K2Cd3Te4 (Pm), (100) surface
functional: r²SCAN+rVV10
remark: may be polar
surface energy γ: 0.44 J/m^2

monoclinic Sc6Hf4C8Bi (P2/m)
functional: r²SCAN
magnetic moment per atom: 0.00 μ_B/atom

rhombohedral Mo2Ta2O11 (R-3m)
functional: r²SCAN+rVV10
shear modulus: 29 GPa
Young's modulus: 73 GPa

tetragonal Re2W3Ba3Cs2O20 (I41/a)
functional: r²SCAN
compression modulus: 40 GPa

tetragonal BiAlZr6Na (P4/nmm)
functional: r²SCAN
volume per atom: 23.9 Å^3/atom

orthorhombic Mo2Ta2KSi8N16 (Cmcm)
functional: r²SCAN
shear modulus: 55 GPa
Young's modulus: 140 GPa

orthorhombic lanthanum yttrium oxide (Pnma)
functional: HSE
calculated minimum direct band gap: 6.33 eV
calculated electronic band gap E_g with SOC included: 6.31 eV

tetragonal AuWNb2 (P4/nmm)
functional: r²SCAN
magnetic moment per atom: 0.00 μ_B/atom

rhombohedral CrGaO3(11-20) surface (R32)
functional: r²SCAN+U
surface energy γ: 1.92 J/m^2

tetragonal Sn2HfBa3O9 (P4/mmm)
functional: r²SCAN
shear modulus: 105 GPa
Young's modulus: 259 GPa

Ta3BeB5 (P-62m)
functional: r²SCAN
E_form: -0.72 eV atom⁻¹

cubic AlRh2Na (Fm-3m)
functional: r²SCAN
crystallographic density D_x: 7.49 g/cm^3
E_hull (compound itself excluded from the hull): 329 meV/atom
cohesion energy: 4.14 eV atom⁻¹
DOS at the Fermi level: 0.51 per eV per atom

orthorhombic Zn2Mg5O7(710) surface (Cmc21)
functional: r²SCAN
surface energy γ: 1.38 J/m^2

cubic SrNaP (F-43m)
functional: G0W0@r²SCAN
lowest direct QP gap from one-shot GW starting from r2SCAN: 2.90 eV
ΔE_g (direct minus fundamental, G0W0 from r²SCAN): 0.17 eV

triclinic Zn8Mg3TlTe12 (P1)
functional: HSEsol
E_form: -0.62 eV atom⁻¹

triclinic bismuth titanate (Bi4Ti3O12) (P-1)
functional: GGA-PBEsol
compression modulus: 117 GPa

monoclinic Zn7Hg7GdLiSe8S8(11-2) surface (Cm)
functional: r²SCAN+rVV10
surface energy γ: 0.50 J/m^2

GaCr8Te16 (P-4m2)
functional: r²SCAN+rVV10
largest atom-resolved magnetic moment: 3.02 μB
magnetic polarization J: 0.37 T
absolute spin polarisation at the Fermi level: 21 %
energetic preference for ferromagnetism over the lowest-lying alternative ordering: 26 meV per magnetic atom

MgCdS2 (I-42d)
functional: r²SCAN+rVV10
crystallographic density D_x: 3.52 g/cm^3
E_hull (compound itself excluded from the hull): 29 meV/atom
cohesion energy: 3.54 eV atom⁻¹

hexagonal ordered Ba2PtHf0.5Ti0.5O6 (P63mc)
functional: HSE
calculated band gap: 3.78 eV

tetragonal Au7Hf2Y(001) surface (P4/nmm)
functional: the study of adsorption in HSE06 (starting from r²SCAN's structures)
HSE06 ΔE_ads(O): 2.96 eV

tetragonal CdPt4NaB2 (I-42m)
functional: r²SCAN
magnetic moment per atom: 0.00 μ_B/atom

BiMg2VO6 (Pnma)
functional: r²SCAN
calculated band gap: 3.74 eV

Si (P-31m)
functional: HSE
calculated band gap: 1.25 eV
experiment: Si (Fd-3m): band gap 1.11 eV (300 K)